{"compound": "austenitic FeGaNi2", "method": "r2SCAN", "heat of formation [eV per atom]": -0.23}
{"compound": "orthorhombic CaNbO3", "method": "isotropic Eliashberg theory in PBEsol", "superconducting critical temperature Tc from the isotropic Eliashberg equations [K]": 0.1}
{"compound": "TlLu(SO4)2", "space_group": "R-3", "method": "r²SCAN+rVV10", "net magnetization [μB/atom]": 0.00}
{"compound": "tetragonal AgLi2Sn2", "space_group": "I4_1/amd", "method": "PBEsol", "ρ [g/cm³]": 5.82, "density of states at the Fermi level [per eV per atom]": 0.24}
{"compound": "tetragonal Ga2LuMg2", "space_group": "I4/mmm", "system": "compare: mixture", "method": "LDA against the same mixture", "LDA energy relative to the mixture of competing phases [meV/atom]": 62}
{"compound": "tetragonal LaRuSi3", "space_group": "I4mm", "method": "r2SCAN", "ρ [g/cm³]": 5.94, "formation energy ΔEcp relative to the most competing phases [meV/atom]": 4, "E_coh [eV per atom]": 5.58, "density of states at the Fermi level [per eV per atom]": 0.37}
{"compound": "tetragonal BLiO2", "space_group": "P4_12_12", "method": "r2SCAN", "heat of formation [eV per atom]": -2.54, "experimental value": "BLiO2 (P21/c): formation enthalpy -246.7 kcal/mol (298 K)"}
{"compound": "monoclinic Na2O10Te2U", "space_group": "C2/m", "method": "r2SCAN", "heat of formation [eV per atom]": -1.87}
{"compound": "Ca2Ru2Si", "space_group": "Immm", "method": "r2SCAN", "width of the photon-energy range with indefinite permittivity [eV]": 0.00, "C*": 4, "L* colour parameter": 75, "a* (redness/greenness)": 2, "CIELAB b*": 4, "lowest principal plasma energy [eV]": 1.57}
{"compound": "orthorhombic KNb3O7", "space_group": "Pmmm", "method": "PBEsol", "ρ [g/cm³]": 5.37, "density of states at the Fermi level [per eV per atom]": 0.18}
{"compound": "CdSe", "space_group": "Fm-3m", "method": "HSE06 with spin-orbit coupling", "E_inv (HSE06, negative for inverted bands) [eV]": 1.74, "HSE06+SOC band gap [eV]": 0.27, "HSE06 topologically non-trivial gap [eV]": 0.00}
{"compound": "orthorhombic Al4Ba3Ge4", "space_group": "Immm", "method": "r²SCAN, from the optical spectrum", "Drude plasma energy ħω_p [eV]": 3.73}
{"compound": "elpasolite-type F6GaK2Na", "method": "r²SCAN, of the electrons alone, at long wavelengths", "real part of the refractive index": 1.416, "n_max − n_min": 0.000}
{"compound": "InGa2Se2S", "space_group": "P1", "method": "r²SCAN+rVV10", "volume [Å³/atom]": 25.1}
{"compound": "hexagonal CCuNb2", "space_group": "P6_3/mmc", "method": "r2SCAN", "ρ [g/cm³]": 7.77, "formation energy ΔEcp relative to the most competing phases [meV/atom]": 201, "E_coh [eV per atom]": 6.32, "density of states at the Fermi level [per eV per atom]": 0.64}
{"compound": "trigonal Br6GeMgRb2", "space_group": "P-3m1", "method": "r²SCAN+rVV10", "computed band gap [eV]": 3.36}
{"compound": "cubic spinel CdIn2O4", "method": "r2SCAN", "net magnetization [μB/atom]": 0.00}
{"compound": "orthorhombic Cl2CsInS", "space_group": "Pnma", "method": "r²SCAN+rVV10", "pressure derivative of the average refractive index (dn/dP) [10⁻³ per GPa]": 51.24, "stress-optical constant C_max [per TPa]": 21.17, "maximum acousto-optical figure of merit n⁶p²/(ρv³) for longitudinal sound waves [10⁻¹⁵ s³/kg]": 79, "maximum n⁷p²/(ρv) for Brillouin scattering [10⁻⁹ m² s/kg]": 491.5}
{"compound": "beta-Be", "method": "r2SCAN", "ρ [g/cm³]": 1.92, "formation energy ΔEcp relative to the most competing phases [meV/atom]": 99, "E_coh [eV per atom]": 3.70, "density of states at the Fermi level [per eV per atom]": 0.11, "experimental value": "density 1.806 g/cm³ (bcc, 1523 K); Be (P63/mmc): cohesive energy 76.6 kcal/mol (298 K)"}
{"compound": "orthorhombic BrInO", "space_group": "Pmmn", "method": "r2SCAN", "high-frequency relative permittivity": 3.85}
{"compound": "tetragonal Si2Tc", "space_group": "I4/mmm", "method": "PBE", "heat of formation [eV per atom]": -0.38}
{"compound": "monoclinic B2O3", "space_group": "C2", "method": "r²SCAN+rVV10", "lowest zone-centre optical mode frequency [cm^-1]": 41, "frequency of the highest optical mode at the Γ point (LO–TO splitting included) [cm^-1]": 1582}
{"compound": "trigonal Bi7Fe3Ni2O18", "space_group": "P3", "method": "r²SCAN+U", "largest site-resolved magnetic moment [Bohr magnetons]": 3.92, "μ_0M_s [T]": 0.00, "energy of the lowest non-ferromagnetic order relative to the ferromagnetic state [meV per magnetic atom]": -131}
{"compound": "monoclinic ClInTe", "space_group": "C2/m", "method": "optB86b-vdW", "ρ [g/cm³]": 4.69, "formation energy ΔEcp relative to the most competing phases [meV/atom]": 44}
{"compound": "trigonal H4TaV", "space_group": "P3m1", "method": "r2SCAN", "ρ [g/cm³]": 9.29, "formation energy ΔEcp relative to the most competing phases [meV/atom]": 71, "E_coh [eV per atom]": 3.81, "density of states at the Fermi level [per eV per atom]": 0.22}
{"compound": "tetragonal O6ScTaTi", "space_group": "P4_2nm", "method": "r2SCAN", "formation energy ΔEcp relative to the most competing phases [meV/atom]": 28}
{"compound": "orthorhombic ClLuSe", "space_group": "Pmmn", "method": "r²SCAN, of the electrons alone", "n_max − n_min": 0.467, "real part of the refractive index": 2.139}
{"compound": "NaSbO3", "space_group": "R-3c", "method": "HSE06", "computed band gap [eV]": 2.82, "experimental value": "NaSbO3 (ilmenite, R-3): band gap 3.6 eV"}
{"compound": "tetragonal K2N12Zn", "space_group": "P-4", "method": "HSE06, on the structure from r²SCAN, of the electrons alone, at long wavelengths", "HSE06 birefringence": 0.154, "n (HSE06)": 1.427}
{"compound": "tetragonal Ba2O6PaSc", "space_group": "I4/m", "method": "r2SCAN", "high-frequency relative permittivity": 4.32, "lowest zone-centre optical mode frequency [cm^-1]": -13, "frequency of the highest optical mode at the Γ point (LO–TO splitting included) [cm^-1]": 756}
{"compound": "hexagonal PbRh3Tl2", "space_group": "P6/mmm", "method": "PBEsol", "volume [Å³/atom]": 20.4}
{"compound": "Zr2Se3S", "space_group": "R-3m", "system": "gap: G0W0, wavelength: 1550, thickness: 500", "method": "r²SCAN with independent particles and G0W0's gap, where absorption reaches 1 per μm", "E(α = 1 μm⁻¹) [eV]": 1.11}